bare Ge(100), with buckled dimers (p(2×2)), band of the antisymmetric N-C stretch of CH3 bonded to N (mixed with the rock of CH3 bonded to N; the lower in wavenumber of 2 such; one mode per cell) at the reacting site after the step Hf(NMe2)4 → Hf(NMe2)3* + NMe2*, 1.3 nm² cell; rev-vdW-DF2 (remark: the product may have lower forms); harmonic frequency: 1016 cm-1
(101) face of α-cristobalite (SiO₂) bearing 4.9 single silanols (≡Si–OH) per square nanometre, reaction O-H* + Sn(OMe)4 → O-Sn(OMe)3* + MeOH (first ligand exchange), calculated in a cell of 1.63 square nanometers; r²SCAN+rVV10; energy of the slab's highest occupied state with respect to vacuum prior to reaction: -8.31 eV; slab LUMO energy relative to vacuum before the reaction step: -1.60 eV; surface-normal dipole of the simulation cell at the TS minus that of the surface before reaction (positive outwards): 0.32 e Å
the gas-phase protolysis B(CH3)3 + N2H4 → B(CH3)2(NHNH2) + CH4; ωB97M-V//ωB97X-D3(BJ) (remark: this method missed its lab check on activation energies); ΔH‡(298 K) relative to separated reactants on the singlet surface: 83.2 kJ mol⁻¹
polar orthorhombic ZrO₂ whose cation sites are 6.25% La and 6.25% Sc, with 3.12% of the O sites vacant to compensate, fully relaxed, single Zr₂₈La₂Sc₂O₆₂ SQS; HSE06 hybrid DFT (remark: not checked against measurements; a more distorted form of the stress-free polar phase is lower); ε_∞ (mean): 4.57
amorphous In-Ga-Zn oxide (In:Ga:Zn = 5:1:3), O atom (bonded to 3 In and 1 Zn; 2.96 Å from the defect) at interstitial H (charge -1; as a hydroxyl; nearest metals Zn at 2.4 Å, Zn at 2.5 Å, In at 2.7 Å, In at 3.0 Å and Zn at 3.1 Å); r2SCAN meta-GGA (remark: such values missed their lab check; a learned potential made the glass; it may ionize in a larger cell; metals trap two of the electrons, and in HSE06 such forms are almost never as stable as charge +1); ¹⁷O C_Q: -2.72 MHz; EFG asymmetry parameter η: 0.08
amorphous phase of In-Ga-Zn-O with 2:3:1 cation stoichiometry, O atom (bonded to 1 In and 2 Ga; 3.06 Å from the defect) at an O vacancy (charge 0; the missing O was bonded to 2 Ga and 1 Zn; nearest metals Ga at 1.5 Å, Zn at 1.8 Å, In at 2.5 Å, Ga at 3.0 Å and Zn at 3.2 Å); HSE06 on r²SCAN geometries (remark: such values missed their lab check; a learned potential made the glass); ¹⁷O C_Q: 6.23 MHz
CuAu-ordered Ga₀.₅Al₀.₅As [P4̄m2], niobium substituting for gallium, alloy with ordered site occupancies; DD-RSH-CAM (remark: less sure for a partly filled d or f shell); ε(1+/0) − E_v: 0.50 eV; E_c − ε(1+/0): 1.51 eV
the reaction Mo(CH2CHCH2)Cp(CO)2* → Mo(CH2CCH2)Cp(CO)2* + H* on Mo(321) precovered with 10.8 NH per nm², 1.67 nm² cell; rev-vdW-DF2 (remark: this method missed its lab check on clean surfaces' barriers); TS energy vs. gas-phase reactant: 0.44 eV
non-crystalline In₂O₃, O atom (bonded to 4 In; 3.44 Å from the defect) at interstitial H (charge -1; as H on metal; nearest metals In at 2.0 Å, In at 2.1 Å, In at 2.4 Å, In at 2.8 Å and In at 3.3 Å); HSE06 on r²SCAN geometries (remark: such values missed their lab check; a learned potential made the glass; usually not the lowest form at this charge); ¹⁷O C_Q: -2.16 MHz
C-type dysprosia, nickel substituting for dysprosium, substitutional site 8a, coordination number 6 with O ligands, mean bond length at the site 2.28 Å; r²SCAN with HSE06 band edges (remark: a charge may not be stable; such peaks were too low in GaN; this method missed its lab check on levels); emission peak energy for radiative electron capture in charge state 0: 2.43 eV
gaseous Rh(hfac)(cod), name: (1,5-cyclooctadiene)(hexafluoroacetylacetonato)rhodium; G0W0@ωB97X-D3(BJ)//ωB97X-D3(BJ) (remark: not checked against measurements); ionisation energy of occupied level 37, counted from the highest, degenerate levels grouped: 21.8 eV; ionisation energy of occupied level 38, counted from the highest, degenerate levels grouped: 21.9 eV; ionisation energy of occupied level 39, counted from the highest, degenerate levels grouped: 22.5 eV; ionisation energy of occupied level 40, counted from the highest, degenerate levels grouped: 23.6 eV; ionisation energy of occupied level 41, counted from the highest, degenerate levels grouped: 24.4 eV; ionisation energy of occupied level 42, counted from the highest, degenerate levels grouped: 24.7 eV
a parallel bilayer of MgI2 sliding from AbC AbC to AbC BcA stacking, sites lettered from the bottom, anions in capitals; DFT-LDA (remark: not checked against measurements); cell parameter a (kept at the isolated-layer value): 4.072 Å; E_b for sliding from AbC AbC stacking: 16.23 meV per unit cell; area-normalized sliding barrier from AbC AbC stacking: 1.131 meV/Å²; barrier for layer sliding away from the AbC BcA registry: 12.46 meV per unit cell; ideal interlayer shear strength for sliding from AbC AbC stacking: 237 MPa
adsorbate-free GaAs(110), reaction PH3(g) → PH2* + H* (dissociative adsorption; PH2 goes to the Ga atom and H to the P atom) at two bonded surface atoms (bare Ga and bare P), cell cross-section 1.35 nm² parallel to the surface; transition-state theory on ωB97M-V//r²SCAN+rVV10 (remark: r2SCAN+rVV10 missed its lab check on barriers); decadic logarithm of the rate per available site in 1/s, from the gas phase over the barrier, at 1 Torr and 400 °C: -3.1; decadic logarithm of the rate per available site in 1/s, from the gas phase over the barrier, at 1 Torr and 550 °C: -2.0; decadic logarithm of the rate per available site in 1/s, from the gas phase over the barrier, at 1 Torr and 700 °C: -1.3; base-10 logarithm of the rate constant (s⁻¹) at 400 °C, with the adsorbed state as the initial state: 1.6; base-10 logarithm of the rate constant (s⁻¹) at 550 °C, with the adsorbed state as the initial state: 3.5; base-10 logarithm of the rate constant (s⁻¹) at 700 °C, with the adsorbed state as the initial state: 4.9
F-covered AlN(0001) (3 F per 4 topmost Al), surface F atom (bonded to Al; level with the adsorbate-free surface's top heavy atom; F-Al 1.65 Å; one of 2 alike) beside reacted SiMe3Cl (split into C3H9Si (on F) and Cl (on Al)), surface concentration Γ = 1.00 nm⁻²; PBEsol ΔSCF on r²SCAN+rVV10 geometries (remark: its lab check passed, but had no case like this; the slab has an unscreened polarization field; the slab's own field lowers the top's lines by roughly 0.55 eV against the substrate's; other products may be lower); binding energy E_b of the fluorine 1s level with respect to the vacuum level of the surface without adsorbates (calibrated to one measured line): 690.03 eV
θ-Al2O3 [C2/m], Hf on Al's site next to interstitial H, charge -2, Cs symmetry, local vibrational mode: the 3rd highest of 3; r2SCAN meta-GGA; harmonic vibrational frequency: 1282 cm-1; harmonic wavenumber for a supercell of 100 lattice sites with single-k-point sampling: 1299 cm-1
the gas-phase ligand exchange MoH2(EtCp)2 + AlH3 → MoH3(EtCp) + AlH2(EtCp); PBE0-D3(BJ)//ωB97X-D3(BJ) (remark: not checked against measurements); ΔH_rxn at 298 K: 231.2 kJ mol⁻¹